First-principles data

Y2MgAu4Si3 (space group P-4m2)
functional: DFT (r2SCAN)
lightness in the CIE L*a*b* color space: 75
CIELAB a*: -1
CIELAB b* (+ yellow, − blue): -3
chroma C*: 3

Sr2Au3ZnGe4 (space group P-4m2)
functional: DFT (r2SCAN)
lightness in the CIE L*a*b* color space: 73
CIELAB a*: 1
CIELAB b* (+ yellow, − blue): -2
chroma C*: 3

Pd3Ag3Au2 (space group Pmmm)
functional: DFT (r2SCAN)
lightness in the CIE L*a*b* color space: 80
CIELAB a*: 1
CIELAB b* (+ yellow, − blue): 6
chroma C*: 6

Mo5Sb4 (space group I4/m)
functional: DFT (r2SCAN)
lightness in the CIE L*a*b* color space: 75
CIELAB a*: -1
CIELAB b* (+ yellow, − blue): -3
chroma C*: 3

ScHfIr4Si2 (space group Amm2)
functional: DFT (r2SCAN)
lightness in the CIE L*a*b* color space: 75
CIELAB a*: -5
CIELAB b* (+ yellow, − blue): -1
chroma C*: 5

Y3Pt2Au (space group P4/mmm)
functional: DFT (r2SCAN)
lightness in the CIE L*a*b* color space: 71
CIELAB a*: 7
CIELAB b* (+ yellow, − blue): 15
chroma C*: 16

HfTaCAs (space group P63mc)
functional: DFT (r2SCAN)
lightness in the CIE L*a*b* color space: 75
CIELAB a*: 2
CIELAB b* (+ yellow, − blue): 9
chroma C*: 9

Sr2Sn3 (space group Immm)
functional: DFT (r2SCAN)
lightness in the CIE L*a*b* color space: 76
CIELAB a*: -3
CIELAB b* (+ yellow, − blue): -3
chroma C*: 4

BaAu2InS4 (space group I222)
functional: r2SCAN+rVV10
lightness in the CIE L*a*b* color space: 52
CIELAB a*: 0.00
CIELAB b* (+ yellow, − blue): -12
chroma C*: 12

TaMnB4 (space group P6/mmm)
functional: DFT (r2SCAN)
lightness in the CIE L*a*b* color space: 76
CIELAB a*: -2
CIELAB b* (+ yellow, − blue): 2
chroma C*: 3

Ba3Pb2PaO9 (space group P-3m1)
functional: DFT (r2SCAN)
lightness in the CIE L*a*b* color space: 48
CIELAB a*: -2
CIELAB b* (+ yellow, − blue): -8
chroma C*: 8

Sr2LaAg6 (space group P6/mmm)
functional: DFT (r2SCAN)
lightness in the CIE L*a*b* color space: 83
CIELAB a*: -2
CIELAB b* (+ yellow, − blue): 8
chroma C*: 8

VWC (space group P3m1)
functional: DFT (r2SCAN)
lightness in the CIE L*a*b* color space: 76
CIELAB a*: 4
CIELAB b* (+ yellow, − blue): -2
chroma C*: 4

Y4Ag3Al (space group P4/mmm)
functional: DFT (r2SCAN)
lightness in the CIE L*a*b* color space: 76
CIELAB a*: 0.00
CIELAB b* (+ yellow, − blue): 10
chroma C*: 10

Sr2PdGe (space group Amm2)
functional: DFT (r2SCAN)
lightness in the CIE L*a*b* color space: 73
CIELAB a*: 5
CIELAB b* (+ yellow, − blue): 4
chroma C*: 7

La2MgZn4Si3 (space group P-4m2)
functional: DFT (r2SCAN)
lightness in the CIE L*a*b* color space: 78
CIELAB a*: -1
CIELAB b* (+ yellow, − blue): -2
chroma C*: 2